DFT results

amorphous InGaZnO4 (cooled at 270 K/ps), Zn atom (bonded to 4 O; 3.38 Å from the defect) at an O vacancy holding one H (charge -1; as H on metal; the missing O was bonded to 2 In and 2 Ga; nearest metals Ga at 2.1 Å, In at 2.4 Å, Ga at 2.4 Å, In at 2.8 Å and In at 3.2 Å) by DFT (r2SCAN) (remark: such values missed their lab check; a learned potential made the glass; it may ionize in a larger cell; metals trap two of the electrons, and in HSE06 such forms are almost never as stable as charge +1; includes a lasting rearrangement of the glass) => quadrupole coupling C_Q of ⁶⁷Zn 16.4 MHz, field-gradient asymmetry η 0.25
Ru(0001) slab with an ordered (2×2) overlayer of O adatoms in threefold hcp positions (¼ monolayer), C atom (bonded to 2 H, O and C) of intact adsorbed EtOH, θ = 0.99 nm⁻² by PBEsol ΔSCF on r2SCAN+rVV10 geometries => core-level C 1s binding energy (from the Fermi level, calibrated to one measured line) 286.32 eV